| formula | space group | system | theory | remark | result |
|---|---|---|---|---|---|
| Ti5Si4(001) slab | Pnma, no. 62 | terminated by 4 Ti over Si | DFT (r2SCAN) | - | surface energy γ 2.37 J/m^2 |
| Ba5(PO4)3F | P63/m | (11-20) surface, ending in half a plane of Ba4F2 over O, from the bulk band edges | DFT (r2SCAN) | - | E_vac − E_CBM -0.47 eV |
| Sr2SnVO6(010) slab | P21/c, no. 14 | terminated by O over O and Sr2SnVO2 | r2SCAN+U | - | position of filled surface states above the valence band edge 0.25 eV; direction-averaged surface stress (tensile positive) -0.1 N/m |
| Cd3BeSe4 | P-43m, no. 215 | native Se interstitial (Se(i)), in the growth that favours it most | r2SCAN+rVV10 with HSE06 band edges | - | formation energy (E_F = E_g/2) 1.42 eV |
| 4H-SiC | P63mc, no. 186 | native C interstitial next to a F interstitial defect (C(i)–F(i)) | DFT (r2SCAN) | the host may rearrange around C_i–F_i(+1) | metastable double donor level (+2/+1) above E_v -0.18 eV |
| Ca3AlN3 | P21/c, no. 14 | Ca-on-Al antisite defect (Ca(Al)) | r2SCAN with HSE06 band edges | - | PL FWHM (300 K, electron capture, initial charge 0) 0.46 eV |
| MnSb4Se7 | Cm, no. 8 | - | hybrid DFT (HSE06) | - | calculated E_g (1L) 0.97 eV |
| Ga2TeS2 | Cc, no. 9 | Mg substitutional on Ga (Mg(Ga)), site 4a at 0.15 0.41 0.48, in the growth that favours it most | r2SCAN+rVV10 with HSE06 band edges | further charges may be stable | formation energy (E_F = E_g/2) 0.75 eV |
| FeNbF6 | P-1 | (-111) surface, ending in F over 2 F | r2SCAN+U | - | m_loc of the uppermost Nb sites 0.42 μB; m_loc of the uppermost Fe sites 3.39 μB |
| AuPS4 | P-1, no. 2 | Ho substitutional on Au (Ho(Au)), site 1h at 0.5 0.5 0.5 | r2SCAN+rVV10 with HSE06 band edges | 4f levels left out | donor level (+1/0) above E_v 0.21 eV; donor level (+1/0) below E_c 1.66 eV |
| Sr3GaN3 | P63/m, no. 176 | Ga vacancy (V(Ga)) | r2SCAN with HSE06 band edges | further charges may be stable | unpaired electron number in the q = +3 state 0.00; unpaired electron number in the q = +2 state 1 |
| Ni5O8 | C2/m | (110) surface, ending in O over O and Ni, from the bulk band edges | r2SCAN+U | - | ionization potential (IP) 6.57 eV |
| Hg2Cd3SeS4(1110) slab | I-4m2, no. 119 | terminated by Hg2Cd3SeS4 over Hg2Cd3SeS4, from the bulk band edges | hybrid DFT (HSE06) | - | E_vac − E_CBM 5.10 eV |
| SrZrxSn1−xO3 (x = 0.25) | Pnma, no. 62 | randomly mixed alloy | DFT (r2SCAN) | - | atomic volume 13.4 A^3/atom |
| RhPSe | P213, no. 198 | Rh vacancy (V(Rh)), in the growth that favours it most | r2SCAN with HSE06 band edges | further charges may be stable | charge-state +3 formation energy (E_F at the VB maximum) 1.60 eV; charge-state +2 formation energy (E_F at the VB maximum) 1.87 eV; charge-state +1 formation energy (E_F at the VB maximum) 2.29 eV; charge-state 0 formation energy (E_F at the VB maximum) 2.87 eV; charge-state -1 formation energy (E_F at the VB maximum) 3.85 eV; charge-state -2 formation energy (E_F at the VB maximum) 4.96 eV |
| IrF3 | R-3c | Ir vacancy | r2SCAN with HSE06 band edges | - | unpaired electron number in the q = 0 state 3; unpaired electron number in the q = -1 state 2; unpaired electron number in the q = -2 state 1; unpaired electron number in the q = -3 state 0.00 |
| CuNbO3 | C2/m, no. 12 | Cu-on-Nb antisite defect (Cu(Nb)), site 4h at 0 0.2 0.5 | r2SCAN with HSE06 band edges | further charges may be stable | unpaired electron number in the q = -2 state 0.00; unpaired electron number in the q = -3 state 1 |
| Pd5HgSe(101) slab | P4/mmm, no. 123 | terminated by Pd over Pd and HgSe | DFT (r2SCAN) | - | workfunction 4.63 eV |
| BaHgSe2 | Pmc21, no. 26 | Ba-on-Hg antisite defect (Ba(Hg)), site 2b at 0.5 0.14 0.51 | r2SCAN+rVV10 with HSE06 band edges | - | donor level (+1/0) above E_v 0.35 eV; donor level (+1/0) below E_c 1.22 eV |
| P4ON6 | Pnnm, no. 58 | O vacancy (V(O)), in equilibrium with the phases into which the crystal would decompose | r2SCAN with HSE06 band edges | further charges may be stable | charge-state +2 formation energy (E_F at the VB maximum) -1.04 eV; charge-state +1 formation energy (E_F at the VB maximum) 0.62 eV; charge-state 0 formation energy (E_F at the VB maximum) 1.47 eV; charge-state -1 formation energy (E_F at the VB maximum) 5.56 eV; charge-state -2 formation energy (E_F at the VB maximum) 10.01 eV |
| Ca2Bi2Se5 | P-3m1, no. 164 | Bi-on-Ca antisite defect (Bi(Ca)) | DD-RSH-CAM | further charges may be stable | donor level (+1/0) above E_v 1.53 eV; donor level (+1/0) below E_c 0.00 eV |
| K4W2OCl10(114) slab | I4/mmm, no. 139 | terminated by 2 Cl (out of OCl4) over Cl, WCl2, 4 K, WCl2, Cl and OCl4, from the bulk band edges | hybrid DFT (HSE06) | - | E_vac − E_CBM 3.82 eV |
| LaAg8Al4(100) slab | I4/mmm, no. 139 | terminated by Ag over Ag and 4 Al and, on the other side, terminated by LaAg4 over Ag | DFT (r2SCAN) | - | mean specific surface energy 1.09 J/m^2; directionally averaged mean tensile surface stress f 1.0 N/m |
| wurtzite GaN | P63mc, no. 186 | As substitutional on N next to a C substitutional on Ga (As(N)–C(Ga)) | hybrid DFT (HSE06) | As_N–C_Ga(+5) may not be converged; As_N–C_Ga can rearrange into a lower defect | binding energy E_b (positive = bound) for As(N)^+1 + C(Ga)^+2 + 2 h⁺ → (As(N)–C(Ga))^+5 2.16 eV |
| quartz (SiO2) | P3221, no. 154 | S substitutional on O next to a Si vacancy (S(O)–V(Si)) | DFT (r2SCAN) | S_O–v_Si(-4) may not be converged | metastable transition level (-3/-4) above E_v 5.65 eV |
| BaCu2Se2 | Pnma | Cu on Ba's site, in the growth that favours it most | r2SCAN with HSE06 band edges | - | charge-state 0 formation energy (E_F at the VB maximum) 1.09 eV; charge-state -1 formation energy (E_F at the VB maximum) 1.11 eV; charge-state -3 formation energy (E_F at the VB maximum) 3.82 eV |
| SrCaVF6(10-10) slab | P-31c, no. 163 | terminated by Ca (out of CaVF2) over 2 F, VF2 (out of CaVF2) and 2 F, from the bulk band edges | r2SCAN+U | - | E_vac − E_CBM 0.19 eV |
| Cu2ZnSiTe3S | Cm, no. 8 | F substitutional on Te (F(Te)), site 2a at 0.62 0 0.21, in the growth that favours it most | r2SCAN with HSE06 band edges | - | formation energy (E_F = E_g/2) 1.56 eV |
| monoclinic ZrO2 | - | La substitutional on Zr next to an Y substitutional on Zr (La(Zr)–Y(Zr)) | hybrid DFT (HSE06) | - | total magnetic moment in charge state 0 0 μB; total magnetic moment in charge state -2 0 μB |
| TiBi | P63/mmc | (10-10) surface, ending in Bi over 2 Ti | DFT (r2SCAN) | - | m_loc of the uppermost Ti sites 0.49 μB |
| LiTaF6(01-12) slab | R-3, no. 148 | terminated by F over 2 F | DFT (r2SCAN) | - | outward relaxation of surface F atoms relative to the slab center 0.10 angstrom |
| theta-Al2O3 | - | O vacancy next to a H interstitial defect (V(O)–H(i)) | hybrid DFT (HSE06) | - | total magnetic moment in charge state +3 0 μB; total magnetic moment in charge state -1 0 μB |